Simulation summary

r2SCAN+rVV10 run on Tl3AsS3 (space group R3m), (01-12) surface finished: specific surface energy = 0.30 J/m2
r2SCAN+rVV10 run on CsHg2Cl5(001) (space group P21/m) finished: specific surface energy = 0.17 J/m2
r2SCAN+rVV10 run on SnTe2 (space group P-3m1), (10-13) surface finished: specific surface energy = 0.28 J/m2
r²SCAN run on cuprite Cu2O(111) finished: specific surface energy = 0.84 J/m2
r²SCAN run on YSb3S6(010) (space group Pmn21) finished: specific surface energy = 0.07 J/m2
r²SCAN run on ZrW2N4(0001) (space group P-3m1) finished: specific surface energy = 0.05 J/m2
r2SCAN+rVV10 run on Hf3Mo4S14(10-13) (space group P312) (remark: may be polar) finished: specific surface energy = 1.02 J/m2
r2SCAN+rVV10 run on HgBeTe2(320) (space group Pna21) finished: specific surface energy = 0.34 J/m2
r²SCAN run on MgAl2S4(100) (space group I-4) finished: specific surface energy = 0.74 J/m2
r²SCAN run on Tl3ReO6(101) (space group P-1) finished: specific surface energy = 0.10 J/m2
r²SCAN run on KMgPO4 (space group P21), (001) surface finished: specific surface energy = 0.46 J/m2
r²SCAN run on Ti8C5(01-12) (space group R-3m) finished: specific surface energy = 2.08 J/m2
r2SCAN+D4 run on GaGeSe(10-11) (space group P-3m1) finished: specific surface energy = 0.86 J/m2
r2SCAN+rVV10 run on ZnCN2 (space group P42/mmc), (112) surface finished: specific surface energy = 0.73 J/m2
r²SCAN run on FePd(101) (space group P4/nmm) finished: specific surface energy = 1.88 J/m2
r2SCAN+rVV10 run on CuC2N3 (space group Cmcm), (100) surface finished: specific surface energy = 0.19 J/m2
r2SCAN+rVV10 run on In5As3Se3(100) (space group Pmm2) finished: specific surface energy = 0.60 J/m2
r²SCAN run on LuCuO2(01-12) (space group R-3m) finished: specific surface energy = 0.86 J/m2
r2SCAN+rVV10 run on (B3P4H16)(BF4) (space group P21/m), (001)-oriented surface (remark: perhaps lowered by a distortion) finished: specific surface energy = 0.14 J/m2
r2SCAN+U run on NaBi2SbO6(111) (space group Pa-3) (remark: perhaps lowered by a distortion) finished: specific surface energy = 1.05 J/m2
r2SCAN+rVV10 run on Ag2S3 (space group Fdd2), (010) surface finished: specific surface energy = 0.33 J/m2
r2SCAN+rVV10 run on LaRu3C(110) (space group Pm-3m) finished: specific surface energy = 2.21 J/m2
r2SCAN+rVV10 run on Cs4HgCdSn2(010) (space group P-1) (remark: perhaps lowered by a distortion) finished: specific surface energy = 0.25 J/m2
r²SCAN run on Sc2GaN3 (space group Cmc21), (100) surface finished: specific surface energy = 1.65 J/m2